Formula  Space group  System  Functional  Specific surface energy [J m⁻²]
V2CoNi2Si4  P3m1  (11-20) surface, 3.8 Å film  PBEsol  1.92